Task: estimate the TASK result for a vacant O site with 2 additional H near the a-SiO2/a-InGaZnO4 interface (model #2) (in the amorphous InGaZnO4, 1.2 Å away from interface 1) (remark: one site in one model; a metastable level in HSE06; the glass itself may hold the carrier; the passivant doesn't stay bonded at the defect; includes a wider rearrangement of the stack; the same calculation in HSE06 missed its lab check).
Answer: E_t − E_v (+3/+2), a-InGaZnO4 0.45 eV

Q: What does HSE06 give for V_O with added N near the a-Al2O3/a-InGaZnO4 interface (in the amorphous Al2O3, 1.2 Å away from interface 1) (remark: one site in one model; one charge is only metastable; the glass itself may hold the carrier; includes a wider rearrangement of the stack; this method missed its lab check)?
A: The E_t − E_v (+2/+1), a-InGaZnO4 is 3.08 eV.